Calculated properties

AgAl₃As₂Te₂ (space group P4̄m2) by r2SCAN+rVV10 (remark: or more) => highest hole effective mass in any crystal direction 50 m₀
Ag₂S₅Sr₂Zr (space group C2/m) by r2SCAN => highest hole effective mass in any crystal direction 2.33 m₀, vertical energy spacing from the valence band edge to the next band below 0.40 eV, minimum VB1–VB2 splitting over states near the VBM 0.31 eV, magnitude of the exchange splitting of the valence band edge 0.00 eV